CaSc₂H₇ (calcium scandium hydride) in No. 139; r²SCAN; G: 62 GPa; E-modulus: 148 GPa